Calculated properties

Task: estimate the r2SCAN meta-GGA result for B2O2S [P1].
Answer: mass per unit volume 1.68 g/cm^3, ΔE vs. competing phases 18 meV atom⁻¹ and atomisation energy per atom 6.05 eV/atom

Task: estimate the r2SCAN meta-GGA result for MoCoSi [Imma].
Answer: mass per unit volume 8.45 g/cm^3, atomisation energy per atom 5.43 eV/atom and DOS at the Fermi level 0.49 per eV per atom

Q: What does r2SCAN+U give for Sr3VO5 [Pcca]?
A: The mass per unit volume is 5.13 g/cm^3 and the ΔE vs. competing phases is 0 meV atom⁻¹.

Task: estimate the r2SCAN+U+rVV10 result for the copper platinum oxide Cu3PtO4 [Pmna, no. 53].
Answer: mass per unit volume 8.35 g/cm^3

Q: What does r2SCAN meta-GGA give for the cesium beryllium vanadium sulfide CsBeVS3 [C2/m, no. 12]?
A: The mass per unit volume is 3.69 g/cm^3, the ΔE vs. competing phases is 44 meV atom⁻¹ and the atomisation energy per atom is 4.30 eV/atom.

Q: What does r2SCAN meta-GGA give for the iron aluminum boride Fe2AlB2 [P4/mbm, no. 127]?
A: The mass per unit volume is 6.05 g/cm^3, the ΔE vs. competing phases is 23 meV atom⁻¹, the atomisation energy per atom is 5.36 eV/atom and the DOS at the Fermi level is 0.10 per eV per atom.

Task: estimate the r2SCAN+rVV10 result for BiCuInSe4 [R-3m].
Answer: mass per unit volume 6.49 g/cm^3, atomisation energy per atom 3.33 eV/atom and DOS at the Fermi level 0.219 per eV per atom

Task: estimate the r2SCAN meta-GGA result for the gold tin germanide AuSn5Ge [P3m1, no. 156].
Answer: mass per unit volume 6.88 g/cm^3, ΔE vs. competing phases 38 meV atom⁻¹, atomisation energy per atom 3.38 eV/atom and DOS at the Fermi level 0.19 per eV per atom

Q: What does r2SCAN+U give for tetragonal V2O(PO4)?
A: The mass per unit volume is 3.92 g/cm^3 and the DOS at the Fermi level is 0.059 per eV per atom.

Q: What does r2SCAN+rVV10 give for NbVO4F2 [P21/c]?
A: The mass per unit volume is 4.03 g/cm^3, the ΔE vs. competing phases is 6 meV atom⁻¹ and the atomisation energy per atom is 6.01 eV/atom.

Q: What does r2SCAN meta-GGA give for K8MnGa4Al3O16(OH)4 [P1, no. 1]?
A: The mass per unit volume is 3.07 g/cm^3, the ΔE vs. competing phases is 30 meV atom⁻¹ and the atomisation energy per atom is 4.50 eV/atom.

Q: What does r2SCAN meta-GGA give for BaCo4N2 [P-1]?
A: The mass per unit volume is 6.65 g/cm^3, the ΔE vs. competing phases is 98 meV atom⁻¹, the atomisation energy per atom is 4.55 eV/atom and the DOS at the Fermi level is 0.58 per eV per atom.

Q: What does r2SCAN meta-GGA give for BaIr5B3 [Cm]?
A: The mass per unit volume is 13.52 g/cm^3, the ΔE vs. competing phases is 27 meV atom⁻¹, the atomisation energy per atom is 6.63 eV/atom and the DOS at the Fermi level is 0.40 per eV per atom.

Q: What does r2SCAN meta-GGA give for the manganese molybdenum nitride Mn3MoN4 [Pnma, no. 62]?
A: The mass per unit volume is 5.09 g/cm^3, the ΔE vs. competing phases is 65 meV atom⁻¹ and the atomisation energy per atom is 4.86 eV/atom.

Task: estimate the r2SCAN meta-GGA result for the Sc-Rh-Cu compound ScRhCu2 [P6_3mc, no. 186].
Answer: mass per unit volume 7.54 g/cm^3, ΔE vs. competing phases 199 meV atom⁻¹, atomisation energy per atom 4.65 eV/atom and DOS at the Fermi level 0.45 per eV per atom

Q: What does r2SCAN+U give for the silver manganese fluoride AgMnF6 [P-1, no. 2]?
A: The mass per unit volume is 4.53 g/cm^3 and the ΔE vs. competing phases is -54 meV atom⁻¹.

Task: estimate the r2SCAN meta-GGA result for the copper tungsten oxide CuW2O6 [Immm, no. 71].
Answer: mass per unit volume 8.48 g/cm^3, ΔE vs. competing phases 100 meV atom⁻¹, atomisation energy per atom 6.05 eV/atom and DOS at the Fermi level 0.19 per eV per atom

Task: estimate the r2SCAN+D4 result for TiAg2 [P-3m1].
Answer: mass per unit volume 8.57 g/cm^3, ΔE vs. competing phases 150 meV atom⁻¹ and DOS at the Fermi level 0.74 per eV per atom

Q: What does r2SCAN+rVV10 give for the aluminum hafnium telluride Al2HfTe5 [P-1, no. 2]?
A: The mass per unit volume is 5.31 g/cm^3, the ΔE vs. competing phases is 37 meV atom⁻¹, the atomisation energy per atom is 4.00 eV/atom and the DOS at the Fermi level is 0.13 per eV per atom.

Task: estimate the r2SCAN meta-GGA result for KCuMoO4(OH) [Pnma, no. 62].
Answer: mass per unit volume 3.85 g/cm^3, ΔE vs. competing phases -8 meV atom⁻¹ and atomisation energy per atom 4.72 eV/atom

Task: estimate the r2SCAN meta-GGA result for the lithium niobium oxide Li2Nb3O3 [C2/m, no. 12].
Answer: mass per unit volume 5.84 g/cm^3, atomisation energy per atom 5.78 eV/atom and DOS at the Fermi level 0.203 per eV per atom

Task: estimate the r2SCAN+U result for the cobalt palladium zirconium oxide CoPd2ZrO6 [C2/c, no. 15].
Answer: mass per unit volume 6.64 g/cm^3 and ΔE vs. competing phases 78 meV atom⁻¹

Task: estimate the r2SCAN meta-GGA result for GaSi3N5 [Pna2_1, no. 33].
Answer: mass per unit volume 3.80 g/cm^3, ΔE vs. competing phases 52 meV atom⁻¹ and atomisation energy per atom 5.62 eV/atom

Q: What does DFT (PBEsol) give for the chromium titanium nitride CrTiN2 [R-3m, no. 166]?
A: The mass per unit volume is 6.00 g/cm^3, the ΔE vs. competing phases is 93 meV atom⁻¹ and the DOS at the Fermi level is 0.27 per eV per atom.